Computed values

Q: What does r2SCAN give for Bi1 Cr1 O5 Sn1 [C2/m]?
A: The magnetic moment is 0.00 μB per atom.